Compound; Space group; Theory; Mean atomic volume [Å3/atom]
B2Hf2N; P63/mmc, no. 194; DFT (r2SCAN); 10.6
CsCuS2; Cmcm; DFT (r2SCAN); 35.3
Fe3Rh2Se12Te; P2/m, no. 10; DFT (r2SCAN); 19.2
BiCa7F16LiLu2S4; I4mm, no. 107; r²SCAN+rVV10; 14.6
O6UW; R-3, no. 148; r²SCAN+U; 14.9
Ba3O9Y4; R-3c, no. 167; DFT (r2SCAN); 17.0
Zr2MoCo2; Immm; DFT (r2SCAN); 16.4
AgAuCsTaTe4; Ama2, no. 40; DFT (r2SCAN); 36.6